DFT-r2SCAN run on InGaZnO4 (amorphous, low density, 4.75 g/cm³), Ga atom (bonded to 4 O; 3.36 Å from the defect) at an O vacancy (charge 0; the missing O was bonded to 2 In and 1 Ga; nearest metals In at 1.5 Å, Ga at 1.9 Å, Zn at 3.0 Å, In at 3.1 Å and Ga at 3.4 Å) (remark: such values missed their lab check; a learned potential made the glass; includes a lasting rearrangement of the glass) finished: quadrupole coupling C_Q of ⁷¹Ga = -15.6 MHz, field-gradient asymmetry η = 0.36